Calculated properties

According to RPBE, the NaBaMgAg(001) surface (P4/nmm) has a RPBE activation energy for NH3 dissociation from the gas phase of 0.68 eV, a DFT-RPBE NH3 dissociation barrier relative to the adsorbed molecule of 1.08 eV, an ETS for NH3 dissociation in RPBE of 0.68 eV, a RPBE molecular adsorption energy of NH3 of -0.40 eV and a RPBE dissociative adsorption energy of NH3 (adjacent fragments) of -0.67 eV.

At the RPBE level, the LiLaSb2(102) surface (P4/nmm) shows a RPBE activation energy for NH3 dissociation from the gas phase of 0.54 eV, a DFT-RPBE NH3 dissociation barrier relative to the adsorbed molecule of 1.15 eV, an ETS for NH3 dissociation in RPBE of 0.54 eV, a RPBE molecular adsorption energy of NH3 of -0.62 eV and a RPBE dissociative adsorption energy of NH3 (adjacent fragments) of -0.09 eV.

At the RPBE level, the ThCu2Si2(103) surface (I4/mmm) shows a RPBE activation energy for NH3 dissociation from the gas phase of 0.30 eV, a DFT-RPBE NH3 dissociation barrier relative to the adsorbed molecule of 1.02 eV, an ETS for NH3 dissociation in RPBE of 0.30 eV, a RPBE molecular adsorption energy of NH3 of -0.72 eV and a RPBE dissociative adsorption energy of NH3 (adjacent fragments) of -0.41 eV.

At the RPBE level, the SrBeSi(0001) surface (P63/mmc) shows a RPBE activation energy for NH3 dissociation from the gas phase of 0.12 eV, a DFT-RPBE NH3 dissociation barrier relative to the adsorbed molecule of 0.68 eV, an ETS for NH3 dissociation in RPBE of 0.12 eV, a RPBE molecular adsorption energy of NH3 of -0.56 eV and a RPBE dissociative adsorption energy of NH3 (adjacent fragments) of -1.23 eV.